PBEsol predicts that a (11-20) slab of NbBSi2 (R3m) (4.7 Å thin film) has a DOS near E_F (about ±0.2 eV) of 0.481 states/eV per atom.

LDA gives a sheet of TlGaSeTe (P63mc) (2 layers) a DOS near E_F (about ±0.2 eV) of 0.115 states/eV per atom.

LDA gives a (111) slab of Na-Th compound NaTh3 (Pm-3m) (14.3 Å thin film) (remark: doubtful) a DOS near E_F (about ±0.2 eV) of 1.486 states/eV per atom.

PBE gives a (11-20) slab of NbMoCN (P3m1) (5.9 Å thin film) a DOS near E_F (about ±0.2 eV) of 0.409 states/eV per atom.

PBE predicts that a (001) slab of Co (Fd-3m) (4.3 Å thin film) has a DOS near E_F (about ±0.2 eV) of 1.385 states/eV per atom, a spin polarization near E_F of -80.44 % and a maximum local spin moment of 1.895 Bohr magnetons.

PBEsol predicts that a (0001) slab of Pr (P63/mmc) (8.3 Å thin film) (remark: doubtful) has a DOS near E_F (about ±0.2 eV) of 6.225 states/eV per atom and a spin polarization near E_F of 57.26 %.

vdW-DF-cx gives Ni3Sn2Sb2 (nickel tin antimonide) (C2/m) a DOS near E_F (about ±0.2 eV) of 0.434 states/eV per atom.

PBEsol gives a (111) slab of purple plague (AuAl2) (6.9 Å thin film) a DOS near E_F (about ±0.2 eV) of 0.588 states/eV per atom.